{"formula": "GeBi2S4", "case": "free-standing 2D crystal, in the GeBi2Se4 lattice", "xc": "DFT (LDA)", "DOS within ~0.2 eV of EF [states/eV per atom]": 0.238}
{"formula": "CaOsO2S", "sg": "P4/mmm", "xc": "DFT (PBE)", "remark": "doubtful", "DOS within ~0.2 eV of EF [states/eV per atom]": 0.422}
{"formula": "EuIn2As2", "sg": "P63/mmc", "case": "+1% uniaxial strain along [1-100]", "xc": "DFT (PBEsol)", "remark": "doubtful", "DOS within ~0.2 eV of EF [states/eV per atom]": 0.247, "spin polarisation near the Fermi level [%]": 85.66}
{"formula": "TaVN2", "sg": "Imm2", "xc": "BLYP", "remark": "doubtful", "DOS within ~0.2 eV of EF [states/eV per atom]": 0.101}